Simulation summary

compound & space group & system & method & result \\
\hline
CrZn$_{5}$ & Cmmm & - & DFT-PBEsol & direction-averaged CLTE (PBEsol, full QHA, T = 300 K) 23.1 ×10⁻⁶ K⁻¹; PBEsol share of the thermal expansion from γ > 0 modes offset by γ < 0 modes at 300 K 0.00 % \\
(001) Ba$_{2}$IrO$_{4}$ surface & I4/mmm & - & DFT-r2SCAN & work function 1.92 eV \\
KMgBi & P4/nmm & - & r2SCAN+rVV10 & theoretical density 4.57 g/cm^3; E$_{hull}$ (compound itself excluded from the hull) -153 meV/atom; cohesive energy 2.38 eV/atom \\
KTiPSe$_{5}$ & C2/m & - & r2SCAN+rVV10 & formation energy -0.89 eV/atom \\
CdAlSbSe & Pmn2$_{1}$ & temperature: 600, bands: hse06, carriers: holes, doping: 19 & derived from AMSET without the carriers' screening of phonons (r2SCAN's bands fitted to HSE06's, with spin-orbit coupling), and from the phonons' Boltzmann equation (r2SCAN+rVV10) & maximum p-type thermoelectric figure of merit at 600 K (κ$_{L}$ scaled from 300 K) 0.216 \\
AgCdAlTe3 & Cm & - & r2SCAN+rVV10, harmonic & minimum optical phonon frequency at q = 0 (r2SCAN, imaginary given as negative) 27 cm^-1; frequency of the top phonon branch at Γ at the r2SCAN level, ignoring LO-TO splitting 332 cm^-1; r2SCAN frequency of the softest cell-doubling mode (imaginary shown as negative) 20 cm^-1; r2SCAN most negative phonon frequency (0 if no imaginary modes) 0 cm^-1; maximum phonon wavenumber at the r2SCAN level 346 cm^-1; mean vibrational frequency from the r²SCAN functional 129 cm^-1 \\
LuSc(BO$_{3}$)$_{2}$ & R$\bar{3}$ & - & DFT-r2SCAN & theoretical density 5.28 g/cm^3; E$_{hull}$ (compound itself excluded from the hull) 4 meV/atom; cohesive energy 7.08 eV/atom \\
CaAg2SiSe4 & I222 & - & r2SCANh, of the electrons alone, at long wavelengths & n$_{max}$ − n$_{min}$ 0.268; refractive index 2.516 \\